{"formula": "underdense amorphous InGaZnO4 of density 5.53 g/cm³", "case": "In atom (neighbours O at 2.06, 2.07, 2.13, 2.20 and 2.40 Å; nearest metal Ga at 3.14 Å; 5.38 Å from the defect) at an O vacancy holding one H (charge 0; as H on metal; the missing O was bonded to 1 In, 1 Ga and 2 Zn; nearest metals Ga at 1.9 Å, Zn at 2.0 Å, In at 2.2 Å, Zn at 2.7 Å and Ga at 3.5 Å)", "xc": "LAK on r2SCAN geometries", "remark": "a learned potential made the glass; it may ionize in a larger cell; this form is never the stable one in HSE06", "s-like net spin within the atom's PAW radius [electrons]": 0.005, "p-electron spin moment of the atom within its PAW sphere [electrons]": 0.001, "l = 2 spin population in the atom's PAW augmentation sphere [electrons]": 0.000}